Calculations on an excess Ir atom in non-crystalline Sc2O3 (charge +3, mean over cells' lowest sites) with DFT (r2SCAN) (remark: this method missed its lab check; a learned potential made the glass) yield a d_NN of Ir of 1.93 Å.